crystal; space group; expt.; functional; remark; result
rhombohedral CoNi3; R-3m; -; PET-OMat-S (machine-learned potential); -; "G_Hill 97.13 GPa; VRH-averaged elastic modulus E 250.4 GPa; elastic modulus C11 357.7 GPa; elastic modulus C12 133.5 GPa; elastic modulus C13 103.9 GPa; elastic modulus C33 379.6 GPa"
hexagonal AgCo; P-6m2; -; PET-OMat-S (machine-learned potential); -; "G_Hill 43.21 GPa; VRH-averaged elastic modulus E 116.2 GPa; elastic modulus C11 205.7 GPa; elastic modulus C12 119.2 GPa; elastic modulus C13 69.20 GPa; elastic modulus C33 203.1 GPa"
rhombohedral AlGa2InS6; R3; -; SevenNet-0 (machine-learned potential); -; "G_Hill 18.72 GPa; VRH-averaged elastic modulus E 51.78 GPa; elastic modulus C11 117.8 GPa; elastic modulus C12 77.37 GPa; elastic modulus C13 41.47 GPa; elastic modulus C33 112.3 GPa"
hexagonal CW; P6_3mc; "CW (P-6m2): shear modulus = 280 GPa; CW (hexagonal, P-6m2): Young's modulus = 720 GPa"; PET-MAD-S 1.6 (machine-learned potential); -; "G_Hill 36.81 GPa; VRH-averaged elastic modulus E 105.5 GPa; elastic modulus C11 287.9 GPa; elastic modulus C12 200.4 GPa; elastic modulus C13 243.6 GPa; elastic modulus C33 542.2 GPa"
orthorhombic CoNi4PdPt2; Pmmm; -; SevenNet-l3i5 (machine-learned potential); -; "G_Hill 74.08 GPa; VRH-averaged elastic modulus E 200.0 GPa; Poisson's ratio (Voigt–Reuss–Hill average) 0.350; polycrystalline longitudinal sound velocity 4.982 km/s; transverse elastic wave velocity in the polycrystal 2.395 km/s; Debye temperature from elastic constants 343.6 K"
Ta3Si5; Pmmm; -; PET-OMat-S (machine-learned potential); -; "G_Hill 94.46 GPa; VRH-averaged elastic modulus E 238.0 GPa; Poisson's ratio (Voigt–Reuss–Hill average) 0.260; polycrystalline longitudinal sound velocity 5.636 km/s; transverse elastic wave velocity in the polycrystal 3.210 km/s; Debye temperature from elastic constants 426.3 K"
cubic Ag2LiSn; Pm-3m; -; MACE-MPA-0 (machine-learned potential); -; "G_Hill 15.42 GPa; VRH-averaged elastic modulus E 42.32 GPa; highest phonon frequency at q = 0 for the cell used in the calculation 364.7 cm^-1; ΔE relative to the Fm-3m configuration 65.64 meV atom⁻¹; Poisson's ratio (Voigt–Reuss–Hill average) 0.372; polycrystalline longitudinal sound velocity 3.156 km/s"
orthorhombic CuHf2Ni; Amm2; -; PET-OMat-S (machine-learned potential); -; "G_Hill 39.29 GPa; VRH-averaged elastic modulus E 107.5 GPa; Poisson's ratio (Voigt–Reuss–Hill average) 0.369; polycrystalline longitudinal sound velocity 3.974 km/s; transverse elastic wave velocity in the polycrystal 1.813 km/s; Debye temperature from elastic constants 238.3 K"
orthorhombic AlAsIn2N2; Imm2; -; MACE-MPA-0 (machine-learned potential); -; "G_Hill 36.16 GPa; VRH-averaged elastic modulus E 96.85 GPa; Poisson's ratio (Voigt–Reuss–Hill average) 0.339; Vickers hardness HV from an empirical formula 5.461 GPa; polycrystalline longitudinal sound velocity 5.117 km/s; transverse elastic wave velocity in the polycrystal 2.525 km/s"
wurtzite CdO; -; -; SevenNet-0 (machine-learned potential); -; "G_Hill 18.34 GPa; VRH-averaged elastic modulus E 51.43 GPa; elastic modulus C11 116.0 GPa; elastic modulus C12 80.38 GPa; elastic modulus C13 71.76 GPa; elastic modulus C33 109.0 GPa"
ScAsO4; I-4; -; PBE; -; "G_Hill 8.07 GPa; VRH-averaged elastic modulus E 20.14 GPa; elastic modulus C11 30.22 GPa; elastic modulus C12 -3.56 GPa; elastic modulus C13 9.92 GPa"
MgPd6Au; P4/mmm; -; PET-OMAD-S (machine-learned potential); -; "G_Hill 47.05 GPa; VRH-averaged elastic modulus E 128.9 GPa; elastic modulus C11 194.4 GPa; elastic modulus C12 151.3 GPa; elastic modulus C13 149.4 GPa; elastic modulus C33 194.3 GPa"
trigonal Pb3S2Se; P-3m1; -; MACE-MPA-0 (machine-learned potential); -; "G_Hill 23.51 GPa; VRH-averaged elastic modulus E 60.52 GPa; elastic modulus C11 76.81 GPa; elastic modulus C12 27.73 GPa; elastic modulus C13 37.38 GPa; elastic modulus C33 68.32 GPa"
GeSi9; Imm2; -; PET-OMAD-S (machine-learned potential); -; "G_Hill 49.57 GPa; VRH-averaged elastic modulus E 124.6 GPa; Poisson's ratio (Voigt–Reuss–Hill average) 0.257; Vickers hardness HV from an empirical formula 7.486 GPa; polycrystalline longitudinal sound velocity 7.541 km/s; transverse elastic wave velocity in the polycrystal 4.312 km/s"
tetragonal InRu2Ti; P4/mmm; -; PET-MAD-S 1.6 (machine-learned potential); -; "G_Hill 84.24 GPa; VRH-averaged elastic modulus E 217.3 GPa; elastic modulus C11 343.4 GPa; elastic modulus C12 89.71 GPa; elastic modulus C13 100.9 GPa; elastic modulus C33 284.2 GPa"
HfNbN2; P-6m2; -; SevenNet-l3i5 (machine-learned potential); -; "G_Hill 130.7 GPa; VRH-averaged elastic modulus E 333.7 GPa; elastic modulus C11 439.2 GPa; elastic modulus C12 168.8 GPa; elastic modulus C13 144.1 GPa; elastic modulus C33 446.2 GPa"
ZrTi3Si4; Pm; -; PET-OMat-S (machine-learned potential); -; "G_Hill 89.11 GPa; VRH-averaged elastic modulus E 221.1 GPa"
hexagonal Cu4MgO5; P6_3mc; -; SevenNet-l3i5 (machine-learned potential); doubtful: it relaxed to a cell whose proportions differ from the given one's by over 8%; "G_Hill 8.97 GPa; VRH-averaged elastic modulus E 26.22 GPa; elastic modulus C11 147.7 GPa; elastic modulus C12 140.0 GPa; elastic modulus C13 101.5 GPa; elastic modulus C33 109.1 GPa"
orthorhombic Al2BGaSb4; Pmm2; -; MACE-MPA-0 (machine-learned potential); -; "G_Hill 23.80 GPa; VRH-averaged elastic modulus E 62.75 GPa; Poisson's ratio (Voigt–Reuss–Hill average) 0.318; Vickers hardness HV from an empirical formula 3.595 GPa; polycrystalline longitudinal sound velocity 4.301 km/s; transverse elastic wave velocity in the polycrystal 2.222 km/s"
rhombohedral Cd2MgO5Zn2; R3m; -; MACE-MPA-0 (machine-learned potential); -; "G_Hill 30.71 GPa; VRH-averaged elastic modulus E 83.89 GPa; elastic modulus C11 152.6 GPa; elastic modulus C12 73.90 GPa; elastic modulus C13 73.43 GPa; elastic modulus C33 196.4 GPa"
monoclinic H2KO3PTe; Cm; -; SevenNet-l3i5+D3(BJ) (machine-learned potential); -; "G_Hill 11.80 GPa; VRH-averaged elastic modulus E 29.13 GPa; Poisson's ratio (Voigt–Reuss–Hill average) 0.234; polycrystalline longitudinal sound velocity 3.271 km/s; transverse elastic wave velocity in the polycrystal 1.927 km/s; Debye temperature from elastic constants 251.4 K"
tetragonal CdHg4Te5; I-4m2; Hg0.8Cd0.2Te (alloy, F-43m): Young's modulus = 48.1 GPa (single crystal, (111) face, Bridgman-grown); PBE; -; "G_Hill 12.94 GPa; VRH-averaged elastic modulus E 34.47 GPa; elastic modulus C11 55.85 GPa; elastic modulus C12 18.39 GPa; elastic modulus C13 29.14 GPa; elastic modulus C33 43.39 GPa"
In4GaP2As3; R3m; -; PET-MAD-S 1.6 (machine-learned potential); -; "G_Hill 29.07 GPa; VRH-averaged elastic modulus E 75.21 GPa; elastic modulus C11 104.6 GPa; elastic modulus C12 41.05 GPa; elastic modulus C13 34.36 GPa; elastic modulus C33 118.0 GPa"
wurtzite AsGa; -; AsGa (F-43m): shear modulus = 46.6 GPa, Young's modulus = 116 GPa; PBEsol; -; "G_Hill 42.73 GPa; VRH-averaged elastic modulus E 106.5 GPa; elastic modulus C11 133.0 GPa; elastic modulus C12 45.30 GPa; elastic modulus C13 29.12 GPa"